Computed values

| formula | symmetry | case | functional | remark | result |
|---|---|---|---|---|---|
| HfO2 | Pca21 | vacancy of O next to a vacancy of O, charge -1, spin 1/2, on the O site with 4 Hf at a mean 2.18 Å and the O site with 4 Hf at a mean 2.18 Å, about C1 symmetry, nucleus: Hf with 5 O at 2.10 to 2.23 Å, with the most spin | r2SCAN on HSE06 geometries | this charge is never the stable one; the electron may be partly the host's own | site spin magnetisation (Voronoi-cell integration) 0.259 electrons |
| fluorite ceria | - | zinc on the cerium site | DD-RSH-CAM | - | zero-phonon energy for electron capture at a centre of charge +1 3.21 eV; relaxation energy E_rel (electron capture, initial charge +1) 1.39 eV; ⟨ħω⟩ (e⁻ capture, initial q = +1) 93 meV; lower limit of the Huang-Rhys parameter for electron capture at q = +1 15.0; classical electron capture barrier for charge state +1 0.59 eV; luminescence peak if a centre of charge +1 captures an electron radiatively 1.82 eV |
| breaking of the Si–N bond by two molecules of aqueous HF in a Si(NH2)2(OH)-NHSiH3 cluster representing silicon nitride | - | 3 further explicit waters, etchant at 1 mol/L, its parts already together, associative path | ωB97M-V/SMD//B3LYP-D4 | this method missed its lab check; probably overstates the barrier, as another protonated group would leave first; ωB97M-V's Si-N barriers are far below those from measured etch rates | in vacuo electronic energy contribution to the free energy of activation at 25 °C 40.7 kJ mol⁻¹; continuum solvation correction ΔΔG_solv to the free-energy barrier at 25 °C 17.2 kJ mol⁻¹; zero-point correction to the Gibbs free energy barrier at 25 °C -6.8 kJ mol⁻¹; thermal enthalpy contribution to the Gibbs free energy of activation at 25 °C -0.8 kJ mol⁻¹; −TΔ‡S (25 °C) 0.6 kJ mol⁻¹ |
| interstitial F at the Σ11 (113)[1-10] STGB in CaF2-type CoSi2 | - | one solute atom per 0.94 nm² | GGA-PBEsol | not checked against measurements | segregation energy at the most stable site, relative to an interstitial site in bulk CoSi2 (negative = favourable) -2.86 eV |
| uncovered (0001) face of ruthenium | - | Cl atom (bonded to 3 Ru of the surface; one of 3 alike) of reacted PCl3 (split into P (on Ru) and 3 × Cl (on Ru)), coverage 0.99 per nm² | r2SCAN on r2SCAN+rVV10 geometries | other products may be lower | atoms-in-molecules (AIM) charge on Cl in the ground state -0.47 e; final-state partial charge on Cl from Bader analysis, including the charge of the core hole -0.02 e; ΔN_Bader of the adsorbate (core-hole state minus ground state, overestimates charge transfer) 0.62 |
| WSi2 | I4/mmm | free-standing 1.17 nm thick (001) film, 9 atomic layers, both faces Si-terminated and cut 1.29 Å above the next W layer | RPBE on rescaled r2SCAN geometries | - | DOS at E_F 0.488 states/(eV atom) |
| GaN (gallium nitride) | - | oxygen on the nitrogen site, charge +1 | HSE06 hybrid DFT | - | interatomic separation r(O-Ga) for the 3 Ga atoms closest to O 2.03 angstrom; stretching force constant between oxygen and each of its 3 nearest gallium atoms 2.3 eV/Å²; 4th shortest O–Ga interatomic distance 2.05 angstrom; k_stretch(O–Ga) for the 4th nearest Ga 1.7 eV/Å² |
| clean (110) facet of W | - | reaction MoCl5 → MoCl4* + Cl* at a full inhibitor layer of butylamine (bound by BuNH2 → C4H10N* + ½ H2; 6.1 per nm²), less one molecule per cell,, 1.48 nm² cell | r2SCAN+rVV10 | not checked against measurements; other bonds change too; the inhibitors move aside, over an unknown barrier | ΔE_r for forming the adsorbed products from the non-interacting reactants -3.89 eV |
| orthorhombic Pca21 ZrO2 in which La atoms clustered next to one another take 12.5% of the metal sites and 3.12% of the O atoms are removed to balance the charge | - | stress-free, Zr28La4O62 cell | HSE06 hybrid DFT | not checked against measurements; the polar phase is strongly distorted; the cell is held, and may deform if free | one third of the trace of the optical dielectric tensor 4.57 |
| a 5-layer stack of BN in Ab Bc Ca Ac Ba stacking | - | sites lettered from the bottom, anions in capitals | rev-vdW-DF2 | not checked against measurements | mean on-site electrostatic potential of layer 2 with respect to that of layer 1 (layers labeled from the bottom) 162.8 mV; mean on-site electrostatic potential of layer 3 with respect to that of layer 2 (layers labeled from the bottom) 141.0 mV; mean on-site electrostatic potential of layer 4 with respect to that of layer 3 (layers labeled from the bottom) -1.5 mV; mean on-site electrostatic potential of layer 5 with respect to that of layer 4 (layers labeled from the bottom) -160.8 mV |
| the gas-phase dissociation AlH2Et⁺ → AlHEt + H⁺ | - | - | ωB97M-V//ωB97X-D3(BJ) | not checked against measurements | dissociation energy (T = 0 K) 8.22 eV |
| otherwise H-covered Si(110) | - | reaction SiH2CH3* + H* → SiH2* + CH4(g) (elimination from an adsorbed fragment; the group's CH3 leaves with the other site's H) at two bonded surface atoms (Si-SiH2CH3 and Si-H), 1.25 nm² cell | r2SCAN+rVV10 | its k-points omit Γ, so the gap may be too wide; other bonds change too; the path's product lies well above the lowest | highest occupied level of the slab relative to the vacuum level after the reaction and removal of any gaseous product -4.73 eV; lowest unoccupied energy level of the product slab with respect to vacuum, without any gaseous by-product -4.11 eV |
| the gas-phase dissociative ionization e⁻ + SiMe(OMe)2 → SiMe(OMe) + OCH3⁺ (rearranged) + 2 e⁻ | - | - | B2GP-PLYP-D3(BJ)//ωB97X-D3(BJ) | not checked against measurements | thermodynamic threshold (T = 0 K) 10.54 eV |
| F-precovered Mo(110) (10.7 × 10¹⁴ F cm⁻²): N2* → 2 N* | - | 1.12 nm² cell | harmonic transition-state theory on rev-vdW-DF2 | this method missed its lab check on clean surfaces' barriers; the layer has a lower arrangement that the search missed; the layer rearranges into a higher form than its reference, and a lower one may exist; any barrier to entering the layer is left out | log10 of the probability of reaction per impinging gas molecule at 300 °C, provided the layer does not block it -1.0 |
| the reaction CH3N(CH)CH2* → CH3NCH* + CH2* on Al/Ir-terminated IrAl(110) | - | - | optB88-vdW//rev-vdW-DF2 | not checked against measurements | surface reaction energy ΔE, each adsorbate in its own cell 0.38 eV |
| hydroxylated monoclinic ZrO2(-111), with 4.5 bridging OH per nm² | - | reaction [C2H5O]* + Hf(NMe2)4 → NMe2* + [C2H5O]Hf(NMe2)3 (Hf(NMe2)4 = tetrakis(dimethylamido)hafnium) at a full inhibitor layer of ethanol (bound by EtOH + OH* → C2H5O* + H2O; 4.5 per nm²), less one molecule per cell,, 1.33 nm² cell, gas at 10 Pa | transition-state theory on HSE06-D3(BJ)//r2SCAN+rVV10 | not checked against measurements; a higher saddle may lie on the way; no saddle was found; the products lie above the transition state; with estimated vibrations | log10 of the net turnover frequency in s⁻¹ at 150 °C, neglecting competing reactions -19.8; log10 of the net turnover frequency in s⁻¹ at 250 °C, neglecting competing reactions -15.4; log10 of the net turnover frequency in s⁻¹ at 350 °C, neglecting competing reactions -12.5 |
| anatase TiO2 with 2 Lu for Ti and 1 O vacancy in 12 formula units | - | lowest arrangement found, stress-free, space group P1, the ideal anatase cell's axes a ≤ b, single domain at 0 K and fixed strain | DFT-LDA | the same calculation in r2SCAN+rVV10 missed its lab check | Tr(ε_static)/3 33.4; static ε_r (E ∥ a) 42.8; b-axis static dielectric constant 36.6; c-axis static dielectric constant 20.8 |
| isolated Cu adatom on Co(0001) with 25% Cr in the top layer | - | - | r2SCAN+rVV10 | not checked against measurements; the added element's arrangement is assumed | hopping barrier along the easiest diffusion direction 0.482 eV |
| a 4-layer stack of WSe2 in AbA CaC AbA BcB stacking | - | sites lettered from the bottom, anions in capitals | HSE06 on r2SCAN+rVV10 geometries | not checked against measurements | layer-resolved CBM weight (layer 1, numbered bottom to top) 16 %; layer-resolved CBM weight (layer 2, numbered bottom to top) 44 %; layer-resolved CBM weight (layer 3, numbered bottom to top) 31 %; layer-resolved CBM weight (layer 4, numbered bottom to top) 9 % |
| a-SiO2 (4.1 OH/nm²) | - | band of the antisymmetric C-H stretch of CH3 bonded to N (the lower in wavenumber of 2 such; 4 modes per cell) at the reacting site before the step O-H* + O-Hf(C5H5)(NMe2)2* → (O)2Hf(C5H5)(NMe2)* + HNMe2 (earlier: HfCp(NMe2)3 binds at O-H and loses NMe2 as HNMe2), 1.5 nm² cell | r2SCAN+rVV10 | such values missed their lab check in r2SCAN+rVV10; one small patch, and a learned potential made the glass | lowest harmonic frequency in the band 3006 cm^-1; ω_harm (highest mode of the band) 3014 cm^-1 |
| beta-silicon nitride | - | complex of carbon on the silicon site and germanium on the silicon site, charge 0, Cs symmetry, local vibrational mode: the highest of 4, mostly of atoms other than the defect's C, in a phonon gap | r2SCAN meta-GGA | - | normalized kinetic energy distribution (KED) weight in the mode for a neighboring N atom 1.56 Å away from the defect's C 0.30; fractional contribution to the mode's kinetic energy from the larger contributor of 2 nitrogen atoms 1.54 Å from the defect's carbon 0.14; fractional contribution to the mode's kinetic energy from the smaller contributor of 2 nitrogen atoms 1.54 Å from the defect's carbon 0.14; mode kinetic energy fraction on the larger contributor of 2 nearby N atoms 0.07; mode kinetic energy fraction on the smaller contributor of 2 nearby N atoms 0.06; fraction of the mode's kinetic energy localized on the defect's C atom 0.03 |
| amorphous In-Ga-Zn oxide (In:Ga:Zn = 1:1:2) | - | Ga atom (bonded to 4 O; 3.95 Å from the defect) at an O vacancy holding one H (charge +1; as H on metal; the missing O was bonded to 2 Ga and 1 Zn; nearest metals Ga at 1.8 Å, Ga at 2.1 Å, Ga at 3.2 Å, Zn at 3.4 Å and Zn at 3.4 Å) | HSE06 on r2SCAN geometries | such values missed their lab check; a learned potential made the glass; includes a lasting rearrangement of the glass | ⁷¹Ga QCC (C_Q) -25.9 MHz |
| the gas-phase reaction B(OtBu)3 + H2S → B(OtBu)2(SH) + tBuOH | - | - | ωB97M(2)//PBE0-D3(BJ) | not checked against measurements; the barrier from the reactants' complex may be much higher | Δ‡H (one step, 298 K, from separated reactants) 121.7 kJ mol⁻¹ |
| wz-AlN with a cation-site In concentration of 33.3% | - | (0001) film at +2% biaxial strain, one quasi-random Al32In16N48 cell | r2SCAN meta-GGA | not checked against measurements | unit-cell dimension a 3.312 angstrom; lattice constant c 5.168 angstrom |